[PBE0-D3(BJ)/SMD//B3LYP-D4 with no outer waters] the aqueous conversion of [CuF(H2O)2] (T-shaped, singlet) to [CuF(H2O)] (linear, singlet), balanced by liquid water (remark: not checked against measurements): standard Gibbs energy change at 25 °C = -7.1 kJ/mol
[LC-ωPBE-D3(BJ)/SMD//B3LYP-D4 with no outer waters] the aqueous conversion of [As(C2O4)(OH)] (trigonal pyramidal, singlet, ligand bound by 2 carboxyl O) to [As(C2HO4)(OH)2] (trigonal pyramidal, singlet, ligand bound by 1 carboxyl O, protonated at carboxyl O), balanced by liquid water; ligand, in any protonation state: oxalate (remark: not checked against measurements): standard Gibbs energy change at 25 °C = 15.4 kJ/mol
[PBE0-D3(BJ)/SMD//B3LYP-D4 with no outer waters] aqueous conversion of [In(C5H7O2)(OH)(H2O)3]⁺ (octahedral, singlet, ligand bound by 2 carbonyl O) to [In(C5H7O2)(OH)(H2O)4]⁺ (pentagonal bipyramidal, singlet, ligand bound by 2 carbonyl O), balanced by liquid water; ligand, in any protonation state: acetylacetonate (remark: not checked against measurements): standard Gibbs energy change at 25 °C = 23.2 kJ/mol
[PBE0-D3(BJ)/SMD//B3LYP-D4 with no outer waters] aqueous conversion of [Zn(C2H6O2)(H2O)4]²⁺ (octahedral, singlet, ligand bound by 2 alcohol OH, protonated at coordinated alcohol O ×2) to [Zn(C2H6O2)(H2O)5]²⁺ (octahedral, singlet, ligand bound by 1 alcohol OH, protonated at alcohol O and coordinated alcohol O), balanced by liquid water; ligand, in any protonation state: ethylene glycol (remark: not checked against measurements): standard Gibbs energy change at 25 °C = 12.4 kJ/mol
[r2SCAN-D4/SMD//B3LYP-D4 with no outer waters] the aqueous conversion of [WO2(C2H3O2)(OH)2(H2O)]⁻ (distorted octahedral, singlet, ligand bound by 1 carboxyl O) to [WO2(C2H3O2)(OH)2]⁻ (trigonal bipyramidal, singlet, ligand bound by 1 carboxyl O), balanced by liquid water; ligand, in any protonation state: acetate (remark: not checked against measurements): standard Gibbs energy change at 25 °C = 0.7 kJ/mol
[PBE0-D3(BJ)/SMD//B3LYP-D4 with no outer waters] aqueous conversion of [Ta(HCO3)(OH)4(H2O)] (distorted octahedral, singlet, ligand bound by 1 O, protonated at O) to [Ta(CO3)(OH)3(H2O)2] (pentagonal bipyramidal, singlet, ligand bound by 2 O), balanced by liquid water; ligand, in any protonation state: carbonate (remark: not checked against measurements): standard Gibbs energy change at 25 °C = 9.0 kJ/mol
[ωB97M-V/SMD//B3LYP-D4 with 12 explicit outer waters and a learned potential's vibrations] the aqueous conversion of [Ru(C4H4O6)(H2O)3] (octahedral, singlet, ligand bound by 1 alcohol OH and 2 carboxyl O, protonated at alcohol O and coordinated alcohol O) to [Ru(C4H4O6)(H2O)5] (octahedral, singlet, ligand bound by 1 carboxyl O, protonated at alcohol O ×2), balanced by liquid water; ligand, in any protonation state: L-tartrate (remark: not checked against measurements; unsure by about 10 kJ/mol; a structure keeps a stray imaginary mode): standard Gibbs energy change at 25 °C = 5.0 kJ/mol
[ωB97M-V/SMD//B3LYP-D4 with no outer waters] aqueous conversion of [MoO2F(OH)3]³⁻ (distorted octahedral, doublet) to [MoO3F(OH)]³⁻ (trigonal bipyramidal, doublet), stoichiometry completed with H₂O(l) (remark: not checked against measurements): standard Gibbs energy change at 25 °C = 21.3 kJ/mol
[LC-ωPBE-D3(BJ)/SMD//B3LYP-D4 with no outer waters] aqueous conversion of [In(HO2)2(H2O)5]⁺ (capped octahedral, singlet, ligand bound by 2 O, protonated at O ×2) to [In(HO2)2(H2O)4]⁺ (octahedral, singlet, ligand bound by 2 O, protonated at O ×2), balanced by liquid water; ligand, in any protonation state: peroxide (remark: not checked against measurements): standard Gibbs energy change at 25 °C = -26.6 kJ/mol
[PBE0-D3(BJ)/SMD//B3LYP-D4 with no outer waters] aqueous conversion of [Ru(C3H6NO2)(H2O)4]²⁺ (octahedral, doublet, ligand bound by 1 amine N and 1 carboxyl O) to [Ru(C3H7NO2)(OH)(H2O)4]²⁺ (octahedral, doublet, ligand bound by 1 carboxyl O, protonated at amine N), balanced by liquid water; ligand, in any protonation state: L-alaninate (remark: not checked against measurements): standard Gibbs energy change at 25 °C = 25.2 kJ/mol
[ωB97M-V/SMD//B3LYP-D4 with no outer waters] aqueous conversion of [In(C2H3N3)2(H2O)4]³⁺ (octahedral, singlet, ligand bound by 2 ring N, protonated at ring N ×2) to [In(C2H3N3)2(H2O)5]³⁺ (pentagonal bipyramidal, singlet, ligand bound by 2 ring N, protonated at ring N ×2), balanced by liquid water; ligand, in any protonation state: 1,2,4-triazole (remark: not checked against measurements): standard Gibbs energy change at 25 °C = -0.8 kJ/mol
[PBE0-D3(BJ)/SMD//B3LYP-D4 with no outer waters] aqueous conversion of [In(HSO4)(H2O)5]²⁺ (octahedral, singlet, ligand bound by 1 sulfuryl O, protonated at sulfuryl O) to [In(HSO4)(H2O)6]²⁺ (capped trigonal prismatic, singlet, ligand bound by 1 sulfuryl O, protonated at sulfuryl O), balanced by liquid water; ligand, in any protonation state: sulfate (remark: not checked against measurements): standard Gibbs energy change at 25 °C = 22.3 kJ/mol
[PBE0-D3(BJ)/SMD//B3LYP-D4 with no outer waters] aqueous conversion of [Cu(C3H2O4)(OH)]²⁻ (T-shaped, singlet, ligand bound by 2 carboxyl O) to [Cu(C3H2O4)(OH)]²⁻ (linear, singlet, ligand bound by 1 carboxyl O), ligand, in any protonation state: malonate (remark: not checked against measurements): standard Gibbs energy change at 25 °C = -10.6 kJ/mol
[PBE0-D3(BJ)/SMD//B3LYP-D4 with no outer waters] aqueous conversion of [Al(C4H3O6)(H2O)3] (octahedral, singlet, ligand bound by 1 alcohol O and 2 carboxyl O, protonated at alcohol O) to [Al(C4H4O6)(OH)(H2O)3] (octahedral, singlet, ligand bound by 1 alcohol O and 1 carboxyl O, protonated at alcohol O and carboxyl O), balanced by liquid water; ligand, in any protonation state: L-tartrate (remark: not checked against measurements): standard Gibbs energy change at 25 °C = 21.2 kJ/mol
[ωB97M-V/SMD//B3LYP-D4 with no outer waters] the aqueous conversion of [BiF2(H2O)5]⁺ (distorted pentagonal bipyramidal, singlet) to [BiF2(H2O)4]⁺ (octahedral, singlet), balanced by liquid water (remark: not checked against measurements): standard Gibbs energy change at 25 °C = 0.6 kJ/mol
[PBE0-D3(BJ)/SMD//B3LYP-D4 with no outer waters] aqueous conversion of [Bi(NH3)(OH)(H2O)5]²⁺ (distorted pentagonal bipyramidal, singlet) to [Bi(NH3)(OH)(H2O)3]²⁺ (square pyramidal, singlet), stoichiometry completed with H₂O(l) (remark: not checked against measurements): standard Gibbs energy change at 25 °C = -11.7 kJ/mol
[LC-ωPBE-D3(BJ)/SMD//B3LYP-D4 with no outer waters] aqueous conversion of [TiO(C3H2O4)(H2O)3] (distorted octahedral, singlet, ligand bound by 2 carboxyl O) to [Ti(C3H2O4)(OH)2(H2O)2] (octahedral, singlet, ligand bound by 2 carboxyl O), balanced by liquid water; ligand, in any protonation state: malonate (remark: not checked against measurements): standard Gibbs energy change at 25 °C = 2.0 kJ/mol
[ωB97M-V/SMD//B3LYP-D4 with 12 explicit outer waters and a learned potential's vibrations] aqueous conversion of [MoO2(C2H3O2)(C2H4O2)(OH)(H2O)] (octahedral, singlet, ligand bound by 2 carboxyl O, protonated at carboxyl O) to [MoO2(C2H3O2)(C2H4O2)(OH)] (octahedral, singlet, ligand bound by 3 carboxyl O, protonated at carboxyl O), balanced by liquid water; ligand, in any protonation state: acetate (remark: not checked against measurements; unsure by about 10 kJ/mol): standard Gibbs energy change at 25 °C = 25.0 kJ/mol
[PBE0-D3(BJ)/SMD//B3LYP-D4 with no outer waters] aqueous conversion of [CdCl2(OH)(H2O)2]⁻ (trigonal bipyramidal, singlet) to [CdCl2(OH)(H2O)]⁻ (tetrahedral, singlet), stoichiometry completed with H₂O(l) (remark: not checked against measurements): standard Gibbs energy change at 25 °C = -4.3 kJ/mol
[ωB97M-V/SMD//B3LYP-D4 with no outer waters] aqueous conversion of [Co(C3H4N2)(OH)(H2O)4]⁺ (octahedral, quartet, ligand bound by 1 ring N, protonated at ring N) to [Co(C3H4N2)(OH)(H2O)2]⁺ (tetrahedral, quartet, ligand bound by 1 ring N, protonated at ring N), balanced by liquid water; ligand, in any protonation state: imidazole (remark: not checked against measurements): standard Gibbs energy change at 25 °C = 1.9 kJ/mol
[r2SCAN-D4/SMD//B3LYP-D4 with no outer waters] the aqueous conversion of [Cu(C3H5O3)(H2O)4]⁺ (octahedral, doublet, ligand bound by 1 alcohol OH and 1 carboxyl O, protonated at coordinated alcohol O) to [Cu(C3H5O3)(H2O)2]⁺ (square planar, doublet, ligand bound by 1 alcohol OH and 1 carboxyl O, protonated at coordinated alcohol O), balanced by liquid water; ligand, in any protonation state: L-lactate (remark: not checked against measurements): standard Gibbs energy change at 25 °C = 9.0 kJ/mol
[LC-ωPBE-D3(BJ)/SMD//B3LYP-D4 with no outer waters] aqueous conversion of [In(C2O4)(OH)(H2O)3] (octahedral, singlet, ligand bound by 2 carboxyl O) to [In(C2O4)(OH)(H2O)2] (trigonal bipyramidal, singlet, ligand bound by 2 carboxyl O), balanced by liquid water; ligand, in any protonation state: oxalate (remark: not checked against measurements): standard Gibbs energy change at 25 °C = 16.0 kJ/mol
[PBE0-D3(BJ)/SMD//B3LYP-D4 with no outer waters] aqueous conversion of [W(OH)5(H2O)]⁻ (distorted octahedral, triplet) to [W(OH)5]⁻ (trigonal bipyramidal, triplet), stoichiometry completed with H₂O(l) (remark: not checked against measurements): standard Gibbs energy change at 25 °C = -10.6 kJ/mol
[ωB97M-V/SMD//B3LYP-D4 with no outer waters] aqueous conversion of [Hf(H3SiO4)(OH)5]²⁻ (octahedral, singlet, ligand bound by 1 O, protonated at O ×3) to [Hf(H2SiO4)(OH)4]²⁻ (octahedral, singlet, ligand bound by 2 O, protonated at O ×2), balanced by liquid water; ligand, in any protonation state: silicate (remark: not checked against measurements): standard Gibbs energy change at 25 °C = 16.3 kJ/mol
[r2SCAN-D4/SMD//B3LYP-D4 with no outer waters] aqueous conversion of [ZnCl3(H2O)]⁻ (tetrahedral, singlet) to [ZnCl3(H2O)2]⁻ (trigonal bipyramidal, singlet), stoichiometry completed with H₂O(l) (remark: not checked against measurements): standard Gibbs energy change at 25 °C = 16.7 kJ/mol
[ωB97M-V/SMD//B3LYP-D4 with 12 explicit outer waters and a learned potential's vibrations] aqueous conversion of [ReOF5(H2O)] (pentagonal bipyramidal, singlet) to [ReOF5] (octahedral, singlet), stoichiometry completed with H₂O(l) (remark: not checked against measurements; unsure by about 10 kJ/mol; a species often fell apart among outer waters): standard Gibbs energy change at 25 °C = 30.0 kJ/mol
[ωB97M-V/SMD//B3LYP-D4 with no outer waters] the aqueous conversion of [Y(C6H5O7)(H2O)5] (dodecahedral, singlet, ligand bound by 1 alcohol OH and 2 carboxyl O, protonated at coordinated alcohol O) to [Y(C6H5O7)(H2O)4] (capped trigonal prismatic, singlet, ligand bound by 1 alcohol OH and 2 carboxyl O, protonated at coordinated alcohol O), balanced by liquid water; ligand, in any protonation state: citrate (remark: not checked against measurements): standard Gibbs energy change at 25 °C = 14.7 kJ/mol
[ωB97M-V/SMD//B3LYP-D4 with 12 explicit outer waters and a learned potential's vibrations] aqueous conversion of [Cu(C4H3O6)(H2O)3]⁻ (square pyramidal, doublet, ligand bound by 1 alcohol O and 1 carboxyl O, protonated at alcohol O) to [Cu(C4H4O6)(OH)(H2O)]⁻ (square pyramidal, doublet, ligand bound by 1 alcohol OH and 2 carboxyl O, protonated at alcohol O and coordinated alcohol O), balanced by liquid water; ligand, in any protonation state: L-tartrate (remark: not checked against measurements; unsure by about 10 kJ/mol): standard Gibbs energy change at 25 °C = 20.0 kJ/mol
[r2SCAN-D4/SMD//B3LYP-D4 with no outer waters] the aqueous conversion of [Cu(C3H5NO2S)(H2O)]⁻ (distorted T-shaped, singlet, ligand bound by 1 amine N and 1 thiol S) to [Cu(C3H6NO2S)(OH)]⁻ (linear, singlet, ligand bound by 1 thiol S, protonated at amine N), balanced by liquid water; ligand, in any protonation state: L-cysteinate (remark: not checked against measurements): standard Gibbs energy change at 25 °C = -8.8 kJ/mol
[ωB97M-V/SMD//B3LYP-D4 with 12 explicit outer waters and a learned potential's vibrations] aqueous conversion of [La(HO2)2(H2O)5]⁺ (tricapped trigonal prismatic, singlet, ligand bound by 2 O and 2 OH, protonated at coordinated O ×2) to [La(HO2)2(H2O)4]⁺ (dodecahedral, singlet, ligand bound by 2 O and 2 OH, protonated at coordinated O ×2), balanced by liquid water; ligand, in any protonation state: peroxide (remark: not checked against measurements; unsure by about 10 kJ/mol): standard Gibbs energy change at 25 °C = 9.0 kJ/mol
[r2SCAN-D4/SMD//B3LYP-D4 with no outer waters] the aqueous conversion of [WO2(HPO4)(H2PO4)(OH)(H2O)]²⁻ (distorted octahedral, singlet, ligand bound by 2 phosphoryl O, protonated at phosphoryl O ×3) to [WO2(H2PO4)(PO4)(H2O)]²⁻ (octahedral, singlet, ligand bound by 3 phosphoryl O, protonated at phosphoryl O ×2), balanced by liquid water; ligand, in any protonation state: phosphate (remark: not checked against measurements): standard Gibbs energy change at 25 °C = 19.0 kJ/mol
[PBE0-D3(BJ)/SMD//B3LYP-D4 with no outer waters] aqueous conversion of [Hf(H2PO2)(OH)3(H2O)2] (distorted octahedral, singlet, ligand bound by 1 O) to [Hf(H2PO2)(OH)3(H2O)] (trigonal bipyramidal, singlet, ligand bound by 1 O), balanced by liquid water; ligand, in any protonation state: hypophosphite (remark: not checked against measurements): standard Gibbs energy change at 25 °C = 15.3 kJ/mol